DFT results

Task: estimate the DFT-r2SCAN result for the Mössbauer signal from 189Os nuclei in OsMo2Ta6 (C2/m).
Answer: isomer shift δ at the Os site referred to the iridium-189 source -1.08 mm/s

Q: What does r²SCAN+rVV10 give for the Mössbauer signal from 189Os nuclei in Os2La10Br15 (P-1)?
A: The isomer shift δ at the Os site referred to the iridium-189 source is -3.23 mm/s.